Computed values

Calculations on Sb substituting for Se (site 1 of 2) in Mg3Se2Te [Cc] (1 in 16) with HSE06 yield a calculated widest gap near the Fermi level of 1.425 eV, a calculated gap between filled and empty levels of 1.000 eV, a net spin moment of the cell of 1 μB and a largest spin moment on one atom of 0.347 μB.
Calculations on the point defect Ga_Cd (next to 4 Te) in ordered Cd₀.₄Zn₀.₆S₀.₄Te₀.₆ [Cm] (sublattice concentration 1/6) with HSE06 yield a calculated widest gap near the Fermi level of 0.867 eV and a calculated gap between filled and empty levels of 0.000 eV.
Calculations on the point defect Pd_Se (site 1 of 2) in gamma-InSe (12.5% Pd substitution) with HSE06 yield a calculated widest gap near the Fermi level of 0.517 eV and a calculated gap between filled and empty levels of 0.517 eV. In the lab, undoped InSe (γ, R3m) shows a band gap of 1.29 eV.
With HSE06, we obtain for Na3Mn2SbO6 [C2/m] a calculated widest gap near the Fermi level of 2.751 eV, a calculated gap between filled and empty levels of 2.751 eV and a largest spin moment on one atom of 4.438 μB.